crystal & space group & case & theory & remark & result \\
\hline
LiAlPI & R3m & (11-20) slab, 4.2 Å thick layer & LDA & doubtful: the cells may differ in a second way, such as a distortion that only some of them made, so their differences needn't come from the stated change & ionization energy 5.48 eV \\
ThCr2Si2-type BaNi$_{2}$As$_{2}$ & - & (100) slab, 4.2 Å thick layer & PET-OMat-S (machine-learned potential) & - & surface energy 0.54 J/m2 \\